Calculated properties

crystal, space group, system, method, remark, result
gas-phase reaction Se(OiPr)2 → Se(OiPr) + OiPr, -, -, PBE0-D3(BJ), not checked against measurements, ΔH_diss(298 K) of the bond 234.3 kJ/mol; reaction entropy at a temperature of 298 K and a pressure of 1 bar 201 J/(mol K)
clean monoclinic ZrO2(-111) slab, -, "Cl atom (in Cl4Si2; bonded to Si; Cl-Si 2.05 Å) of reacted Si2Cl6 (split into Cl4Si2 (on O and Zr) and 2 × Cl (on Zr)), at a coverage of 0.75/nm²", r2SCAN on r2SCAN+rVV10 geometries, other products may be lower, "ground-state partial charge on Cl from Bader analysis -0.74 e; Bader atomic charge q(Cl) in the core-hole final state, hole charge counted 0.01 e; Bader electron gain ΔN of the adsorbate in response to core ionization (overestimates the transferred charge) 0.16"
gas-phase reaction Al(CH3CH(CH3)O)(CH3)2 → Al(CH3)2 + CH3CH(CH3)O, -, -, a collision-limit estimate on ωB97M(2)//PBE0-D3(BJ) with Lindemann falloff, not checked against measurements, log10 of the upper limit to the rate constant in s⁻¹ at 300 °C in 100 Pa of N2 -26.3
"bare, unpassivated NiSi(010) (space group No. 62, Pnma setting, b shortest)", -, "F atom (bonded to Si of the surface) of reacted CH2F2 (split into CH2F (on Si) and F (on Si)), at a coverage of 0.89/nm²", r2SCAN on r2SCAN+rVV10 geometries, "the thin slab distorts; the surface is metastable, as it has a lower form; other products may be lower", "ground-state partial charge on F from Bader analysis -0.87 e; Bader atomic charge q(F) in the core-hole final state, hole charge counted -0.09 e; Bader electron gain ΔN of the adsorbate in response to core ionization (overestimates the transferred charge) 0.27"
amorphous phase of In-Ga-Zn-O with 2:1:3 cation stoichiometry, -, metal with a share of the trapped electrons at interstitial H (charge -1; with two electrons trapped on metals), HSE06 ΔSCF on r2SCAN geometries, not checked against measurements; a learned potential made the glass; some sites may ionize in a larger cell; most sites include a lasting rearrangement of the glass; most sites are probably less stable than at charge +1, "In 3d XPS BE shift variability between sites where the probed atom is In (1 SD, n = 6) 0.39 eV"
"BF3 adsorbed on bare θ-TaN(0001), ending in Ta", -, "coverage 1.12 per nm², intact", vdW-DF2, "the same calculation in r2SCAN+rVV10 missed its lab check; the surface is metastable, as it has a lower form", adsorbate binding energy E_b (more negative = stronger binding) -0.86 eV
wurtzite AlN with substitutional Hf (8.33% of cations) and substitutional C (8.33% of anions), -, "σ = 0, Al44Hf4C4N44 SQS (one configuration), lowest path found for P reversal of 48 f.u., no constraint on the path", r2SCAN+rVV10, not checked against measurements, "transition-state energy for polarization switching, relative to the initial polar state 86.6 meV per formula unit"
AsCd4Cu7, Pnnm, "geometry optimized at the r²SCAN level, axis convention c < a < b", r2SCAN + Boltzmann transport with a constant mean free path, "this method missed its lab check; a component's sign depends on the scattering that is assumed; the bands' parts of the mean Hall coefficient nearly cancel, so unequal scattering could change even its sign", "low-field ordinary Hall constant at 295 K for a field applied along the a direction (positive if hole-like) 0.170 ×10⁻¹⁰ m³/C; ordinary R_H (B ∥ b, B → 0, 295 K) -0.173 ×10⁻¹⁰ m³/C; low-field ordinary R_H (295 K, H ∥ c) 1.65 ×10⁻¹⁰ m³/C; ordinary ⟨R_H⟩ (295 K, B → 0, orientation average) 0.548 ×10⁻¹⁰ m³/C"